Formula & Case & Theory & Remark & Result \\
\hline
polar tetragonal (P4mm) BaTiO$_{3}$(001) slab between the (001) faces of two short-circuited platinum electrodes & 17 cation planes, TiO$_{2}$-terminated, fcc Pt strained to the film, abrupt single-domain model, Hf in place of all the outermost cations at the top interface, polarized toward the top interface & r2SCAN+rVV10 & not checked against measurements & out-of-plane zero-field polarization of the structure at the film center 35.7 μC/cm2; electric displacement at the centre of the film 36.1 μC/cm2; out-of-plane strain ε$_{33}$ at the film's midplane (reference: bulk at the same in-plane lattice) 0.1 %; mean bulk cation–anion polar displacement along the out-of-plane direction 0.14 Å \\
(001)-oriented polar orthorhombic Hf$_{0.5}$Zr$_{0.5}$O$_{2}$ (space group Pca2_1) between short-circuited (110)-oriented molybdenum electrodes & 8 cation planes thick, ordered alloy, bcc Mo strained to fit the film, single domain, polarization counted from cubic fluorite, with Ge in place of all the outermost cations at its top interface, polarized away from the top interface & r2SCAN+rVV10 & not checked against measurements; an interface reacted; the film became distorted at an interface & P$_{⊥}$ (E = 0, mid-film structure, vs. cubic fluorite) 41.0 μC/cm2; electric displacement at the centre of the film 37.7 μC/cm2; out-of-plane strain ε$_{33}$ at the film's midplane (reference: bulk at the same in-plane lattice) 0.3 % \\
shorted capacitor of polar (Pca21) Hf0.5Zr0.5O2 (001) on Ti-ended TiN(111) and under Al(111) & 8 cation planes thick, ordered alloy, rock-salt TiN and fcc Al strained to fit the film, abrupt single-domain model, polarization counted from cubic fluorite, polarized toward the top interface & r2SCAN+rVV10 & not checked against measurements; the top electrode is strained by up to 6.9%; an electrode reconstructed & P$_{⊥}$ (E = 0, mid-film structure, vs. cubic fluorite) 61.1 μC/cm2; electric displacement at the centre of the film 63.0 μC/cm2; out-of-plane strain ε$_{33}$ at the film's midplane (reference: bulk at the same in-plane lattice) -0.4 % \\
Ir(111)/Pca2_1-Hf$_{0.5}$Zr$_{0.5}$O$_{2}$(111)/Ir(111) junction in short circuit & 6 cation planes thick, ordered alloy, fcc Ir strained to fit the film, abrupt single-domain model, polarization counted from cubic fluorite, with 1/2 O removed and 1/2 N added for each outermost cation at its top interface, polarized away from the top interface & r2SCAN+rVV10 & not checked against measurements & P$_{⊥}$ (E = 0, mid-film structure, vs. cubic fluorite) 34.0 μC/cm2; electric displacement at the centre of the film 34.9 μC/cm2; out-of-plane strain ε$_{33}$ at the film's midplane (reference: bulk at the same in-plane lattice) 0.0 %; mean bulk cation–anion polar displacement along the out-of-plane direction 0.17 Å \\
Rh(111)/Pca2_1-Hf$_{0.5}$Zr$_{0.5}$O$_{2}$(111)/Rh(111) junction in short circuit & 6 cation planes thick, ordered alloy, fcc Rh strained to fit the film, abrupt single-domain model, polarization counted from cubic fluorite, with 1/2 N added for each outermost cation at its top interface, polarized away from the top interface & r2SCAN+rVV10 & not checked against measurements & P$_{⊥}$ (E = 0, mid-film structure, vs. cubic fluorite) 26.4 μC/cm2; electric displacement at the centre of the film 24.9 μC/cm2; out-of-plane strain ε$_{33}$ at the film's midplane (reference: bulk at the same in-plane lattice) 0.1 %; mean bulk cation–anion polar displacement along the out-of-plane direction 0.17 Å \\
short-circuited Rh(110)/HfO$_{2}$(001)/Rh(110) capacitor with a monoclinic (P21/c) film & 8 cation planes, film clamped to the polar phase's lattice, twofold axis a along the polar phase's long axis, fcc Rh strained to the film, abrupt single-domain model & r2SCAN+rVV10 & not checked against measurements & P$_{⊥}$ (E = 0, mid-film structure, vs. cubic fluorite) 0.0 μC/cm2; electric displacement at the centre of the film 0.0 μC/cm2; out-of-plane strain ε$_{33}$ at the film's midplane (reference: bulk at the same in-plane lattice) 0.4 % \\
ferroelectric o-phase (Pca21) ZrO$_{2}$ (001) layer between two grounded Ti-terminated TiN (111) contacts & 10-cation-layer film, NaCl-type TiN coherently strained to it, single domain, atomically abrupt interfaces, cubic fluorite as the polarization reference & r2SCAN+rVV10 & not checked against measurements; a band edge is near the Fermi level in r2SCAN+rVV10, so carriers may spill into the film & P$_{⊥}$ (E = 0, mid-film structure, vs. cubic fluorite) 48.2 μC/cm2; electric displacement at the centre of the film 46.7 μC/cm2 \\
wurtzite Al$_{0.86}$Sc$_{0.14}$N(0001) capacitor with W-terminated WN(0001) electrodes under short-circuit boundary conditions & thickness 8 cation layers, zigzag-chain ordering of the minority cation, WN in the NiAs structure strained to the film's in-plane lattice, single domain, abrupt interfaces & r2SCAN+rVV10 & not checked against measurements & zero-field P$_{z}$ of the mid-film structure (layered hexagonal reference) 125.8 μC/cm2; electric displacement at the centre of the film 127.8 μC/cm2; out-of-plane strain ε$_{33}$ at the film's midplane (reference: bulk at the same in-plane lattice) 0.2 %; mean bulk cation–anion polar displacement along the out-of-plane direction 0.56 Å \\
wurtzite-structured Al$_{0.86}$B$_{0.14}$N(0001) thin film with titanium (0001) top and bottom electrodes shorted together & t = 8 cation layers, cation-ordered alloy (minority species in zigzag chains), Ti (hcp) strained to lattice-match the film, monodomain state & r2SCAN+rVV10 & not checked against measurements; an electrode reconstructed; an interface reacted & zero-field P$_{z}$ of the mid-film structure (layered hexagonal reference) 138.9 μC/cm2; electric displacement at the centre of the film 138.9 μC/cm2; out-of-plane strain ε$_{33}$ at the film's midplane (reference: bulk at the same in-plane lattice) 0.2 % \\
ferroelectric o-phase (Pca21) Hf$_{0.5}$Zr$_{0.5}$O$_{2}$ (001) layer between two grounded O-terminated IrO$_{2}$ (100) contacts & 8 cation planes thick, ordered alloy, rutile IrO2 strained to fit the film, abrupt single-domain model, polarization counted from cubic fluorite, with 1 O removed for each outermost cation at its top interface, polarized toward the top interface & r2SCAN+rVV10 & not checked against measurements; some inner layers became tetragonal or distorted; an electrode reconstructed & P$_{⊥}$ (E = 0, mid-film structure, vs. cubic fluorite) 27.5 μC/cm2; electric displacement at the centre of the film 22.4 μC/cm2; out-of-plane strain ε$_{33}$ at the film's midplane (reference: bulk at the same in-plane lattice) 0.6 % \\
(0001)-oriented wurtzite Al$_{0.67}$Sc$_{0.33}$N between short-circuited titanium-terminated TiN(111) electrodes & 8 cation planes thick, ordered alloy with zigzag chains of the rarer cation, rock-salt TiN strained to fit the film, single domain, with Y in place of all the outermost cations at its top interface, polarized toward the top interface & r2SCAN+rVV10 & not checked against measurements; the electrode is strained by up to 5.6%; an interface reacted & zero-field P$_{z}$ of the mid-film structure (layered hexagonal reference) 109.3 μC/cm2; electric displacement at the centre of the film 110.2 μC/cm2; out-of-plane strain ε$_{33}$ at the film's midplane (reference: bulk at the same in-plane lattice) 0.5 % \\